First-principles data

Compound	Symmetry	Method	Result
Fr₂AgAmI₆	Fm3̄m	r2SCAN+rVV10	m(Ag) -0.06 μ_B; m(Am) 6.18 μ_B; m(I) -0.05 μ_B
SrLaON	Pbcm	r2SCAN meta-GGA	effective mass of electrons 0.64 m_e